DFT results

formula  system  theory  remark  E_sub(H_Si), references ½ H2 gas and solid Si [eV]
H substituted for one Si atom 5.4 Å below the Si-terminated C49-TiSi2(021) surface  axes a < c < b, H sits at the side of the vacancy, whose formation is included  r2SCAN+rVV10 on rescaled rev-vdW-DF2 geometries  the same calculation in rev-vdW-DF2 missed its lab check on pure metals; the real surface would probably be partly covered by its own adatoms  1.42